{"formula": "Co₁₉IrY₄", "sg": "P-6m2, #187", "xc": "DFT (r2SCAN)", "net spin moment [μ_B/atom]": 1.31}
{"formula": "CdCeH₇Sc", "sg": "Immm, #71", "xc": "r2SCAN+rVV10", "maximum local magnetic moment [μB]": 0.85, "saturation magnetization [T]": 0.00, "lowest energy among non-FM spin configurations, referenced to FM [meV per magnetic atom]": -4}
{"formula": "RbN", "sg": "I41/amd", "xc": "DFT (r2SCAN)", "average volume per atom [Å3/atom]": 35.6}
{"formula": "Ga₆Mn₂P", "sg": "P4/mmm, #123", "xc": "DFT (r2SCAN)", "maximum local magnetic moment [μB]": 1.65, "saturation magnetization [T]": 0.00, "absolute value of the spin polarization at E_F [%]": 0.00, "lowest energy among non-FM spin configurations, referenced to FM [meV per magnetic atom]": -79}